Relaxed structures from a DFT study of CH3C(CH2)OH adsorbed on W(110)

They can include metastable forms and reference structures, such as a clean host or a free molecule. Learned potentials proposed many of the starting structures, and made any amorphous part.

A slab (C3H6OW64), relaxed in rev-vdW-DF2 with the first 32 atoms held:
74
Lattice="10.9878 0 0 -3.6626 10.3594 0 0 0 25" pbc="T T F"
W 0 0 6
W 2.747 0 6
W 5.494 0 6
W 8.241 0 6
W -0.916 2.59 6
W 1.831 2.59 6
W 4.578 2.59 6
W 7.325 2.59 6
W -1.831 5.18 6
W 0.916 5.18 6
W 3.663 5.18 6
W 6.41 5.18 6
W -2.747 7.769 6
W 0 7.769 6
W 2.747 7.769 6
W 5.494 7.769 6
W 0.916 1.295 8.243
W 3.663 1.295 8.243
W 6.41 1.295 8.243
W 9.156 1.295 8.243
W 0 3.885 8.243
W 2.747 3.885 8.243
W 5.494 3.885 8.243
W 8.241 3.885 8.243
W -0.916 6.475 8.243
W 1.831 6.475 8.243
W 4.578 6.475 8.243
W 7.325 6.475 8.243
W -1.831 9.064 8.243
W 0.916 9.064 8.243
W 3.663 9.064 8.243
W 6.41 9.064 8.243
W 8.249 0.02 10.464
W -0.914 2.591 10.495
W 1.834 2.587 10.492
W 4.578 2.588 10.485
W 7.322 2.592 10.486
W 0.91 5.161 10.469
W 3.662 5.179 10.499
W 6.399 5.188 10.492
W 9.155 5.181 10.488
W -2.745 7.772 10.482
W 0.01 7.768 10.493
W 2.753 7.761 10.489
W 5.483 7.774 10.507
W -3.657 10.357 10.49
W -0.91 10.357 10.489
W 1.84 10.352 10.496
W 9.152 1.285 12.645
W -0.928 6.476 12.643
W 6.436 9.074 12.648
W 0.92 1.292 12.661
W 3.67 1.288 12.66
W 6.411 1.292 12.654
W 0.003 3.882 12.651
W 2.744 3.879 12.654
W 5.49 3.881 12.658
W 8.24 3.881 12.655
W 1.833 6.457 12.658
W 7.339 6.493 12.661
W -1.811 9.056 12.663
W 0.906 9.077 12.683
W 3.67 9.066 12.738
W 4.645 6.431 12.75
C 2.204 8.037 14.372
H 1.952 6.94 14.658
C 3.64 8.304 14.776
O 4.286 6.969 14.915
H 1.475 8.642 14.966
H 5.208 7.128 15.215
C 3.889 9.119 16.019
H 3.336 10.067 15.958
H 4.956 9.374 16.116
H 3.565 8.573 16.924

A slab (C3H6OW64), relaxed in rev-vdW-DF2 with the first 32 atoms held:
74
Lattice="10.9878 0 0 -3.6626 10.3594 0 0 0 25" pbc="T T F"
W 0 0 6
W 2.747 0 6
W 5.494 0 6
W 8.241 0 6
W -0.916 2.59 6
W 1.831 2.59 6
W 4.578 2.59 6
W 7.325 2.59 6
W -1.831 5.18 6
W 0.916 5.18 6
W 3.663 5.18 6
W 6.41 5.18 6
W -2.747 7.769 6
W 0 7.769 6
W 2.747 7.769 6
W 5.494 7.769 6
W 0.916 1.295 8.243
W 3.663 1.295 8.243
W 6.41 1.295 8.243
W 9.156 1.295 8.243
W 0 3.885 8.243
W 2.747 3.885 8.243
W 5.494 3.885 8.243
W 8.241 3.885 8.243
W -0.916 6.475 8.243
W 1.831 6.475 8.243
W 4.578 6.475 8.243
W 7.325 6.475 8.243
W -1.831 9.064 8.243
W 0.916 9.064 8.243
W 3.663 9.064 8.243
W 6.41 9.064 8.243
W 2.749 0.001 10.486
W 5.497 0.002 10.494
W 1.817 2.603 10.498
W 4.572 2.592 10.488
W 7.315 2.591 10.481
W 10.061 2.574 10.473
W -1.817 5.168 10.505
W 0.911 5.186 10.497
W 3.667 5.176 10.482
W 6.412 5.176 10.482
W -2.734 7.761 10.489
W -0.002 7.778 10.484
W 2.751 7.771 10.494
W 5.497 7.771 10.488
W -3.656 10.354 10.477
W 4.581 10.356 10.495
W 0.926 1.286 12.648
W 9.167 1.258 12.634
W 1.87 6.494 12.619
W 7.318 6.466 12.643
W 3.661 1.297 12.66
W 6.401 1.294 12.651
W 2.771 3.895 12.661
W 5.494 3.886 12.659
W 8.226 3.902 12.673
W -0.937 6.508 12.726
W 4.59 6.475 12.658
W -1.822 9.063 12.652
W 0.927 9.076 12.662
W 3.661 9.064 12.668
W 6.42 9.061 12.657
W 0.004 3.857 12.77
C 9.525 3.643 14.59
H 8.537 4.176 14.785
C -0.304 4.523 14.849
O -0.748 5.941 14.883
H 9.548 2.699 15.152
H -0.005 6.481 15.228
H 1.534 4.84 15.942
H 0.911 3.183 15.997
C 0.611 4.24 16.009
H 0.109 4.455 16.97

A slab (C3H6OW64), relaxed in rev-vdW-DF2 with the first 32 atoms held:
74
Lattice="10.9878 0 0 -3.6626 10.3594 0 0 0 25" pbc="T T F"
W 0 0 6
W 2.747 0 6
W 5.494 0 6
W 8.241 0 6
W -0.916 2.59 6
W 1.831 2.59 6
W 4.578 2.59 6
W 7.325 2.59 6
W -1.831 5.18 6
W 0.916 5.18 6
W 3.663 5.18 6
W 6.41 5.18 6
W -2.747 7.769 6
W 0 7.769 6
W 2.747 7.769 6
W 5.494 7.769 6
W 0.916 1.295 8.243
W 3.663 1.295 8.243
W 6.41 1.295 8.243
W 9.156 1.295 8.243
W 0 3.885 8.243
W 2.747 3.885 8.243
W 5.494 3.885 8.243
W 8.241 3.885 8.243
W -0.916 6.475 8.243
W 1.831 6.475 8.243
W 4.578 6.475 8.243
W 7.325 6.475 8.243
W -1.831 9.064 8.243
W 0.916 9.064 8.243
W 3.663 9.064 8.243
W 6.41 9.064 8.243
W 2.76 0.002 10.474
W 1.83 2.591 10.491
W 4.58 2.59 10.493
W 7.327 2.588 10.491
W 10.065 2.59 10.489
W 0.916 5.179 10.49
W 3.658 5.176 10.488
W 6.412 5.17 10.481
W 9.151 5.18 10.492
W -0.001 7.774 10.492
W 2.746 7.774 10.488
W 5.494 7.755 10.473
W 8.232 7.772 10.495
W -3.652 10.358 10.484
W 1.835 10.358 10.488
W 4.585 10.354 10.495
W 0.914 1.303 12.632
W -0.87 6.439 12.65
W 4.568 6.47 12.627
W 3.662 1.282 12.651
W 6.407 1.295 12.655
W 9.148 1.309 12.665
W 0.005 3.884 12.665
W 2.754 3.883 12.658
W 5.506 3.893 12.655
W 8.248 3.899 12.666
W 1.836 6.467 12.668
W 7.339 6.493 12.694
W -1.823 9.041 12.682
W 0.903 9.051 12.662
W 3.645 9.063 12.662
W 6.379 9.107 12.72
C 7.632 8.252 14.391
H -2.319 8.636 14.7
H 7.585 7.188 14.785
C 6.551 9.119 14.988
H 5.171 7.756 15.066
H 0.553 0.421 15.41
O 5.525 8.457 15.661
C 6.984 10.294 15.83
H 9.843 0.68 15.902
H 7.218 9.944 16.852

A slab (C3H6OW64), relaxed in rev-vdW-DF2 with the first 32 atoms held:
74
Lattice="10.9878 0 0 -3.6626 10.3594 0 0 0 25" pbc="T T F"
W 0 0 6
W 2.747 0 6
W 5.494 0 6
W 8.241 0 6
W -0.916 2.59 6
W 1.831 2.59 6
W 4.578 2.59 6
W 7.325 2.59 6
W -1.831 5.18 6
W 0.916 5.18 6
W 3.663 5.18 6
W 6.41 5.18 6
W -2.747 7.769 6
W 0 7.769 6
W 2.747 7.769 6
W 5.494 7.769 6
W 0.916 1.295 8.243
W 3.663 1.295 8.243
W 6.41 1.295 8.243
W 9.156 1.295 8.243
W 0 3.885 8.243
W 2.747 3.885 8.243
W 5.494 3.885 8.243
W 8.241 3.885 8.243
W -0.916 6.475 8.243
W 1.831 6.475 8.243
W 4.578 6.475 8.243
W 7.325 6.475 8.243
W -1.831 9.064 8.243
W 0.916 9.064 8.243
W 3.663 9.064 8.243
W 6.41 9.064 8.243
W 5.503 0.01 10.483
W -0.911 2.583 10.49
W 1.833 2.588 10.476
W 4.581 2.595 10.486
W 7.324 2.587 10.494
W 0.909 5.184 10.493
W 3.655 5.19 10.492
W 6.405 5.185 10.493
W 9.147 5.16 10.458
W -2.735 7.757 10.503
W 0.005 7.769 10.499
W 2.747 7.773 10.492
W 5.495 7.77 10.485
W -3.655 10.352 10.491
W -0.92 10.356 10.494
W 4.581 10.358 10.492
W 3.675 1.343 12.634
W 0 3.847 12.638
W 8.236 3.884 12.64
W 0.946 9.092 12.649
W 0.939 1.3 12.665
W 6.419 1.304 12.663
W 9.162 1.29 12.658
W 2.742 3.885 12.656
W 5.497 3.887 12.663
W -0.917 6.463 12.714
W 1.828 6.452 12.717
W 4.565 6.477 12.663
W 7.306 6.467 12.652
W -1.838 9.125 12.694
W 3.661 9.061 12.655
W 6.428 9.057 12.659
O -0.508 8.746 14.542
C 0.387 6.445 14.639
H 1.351 6.994 14.848
C -0.821 7.288 14.756
H 0.353 5.532 15.245
H -0.521 9.294 15.361
H -2.702 7.682 15.739
C -1.764 7.131 15.912
H -2.016 6.068 16.033
H -1.306 7.481 16.859
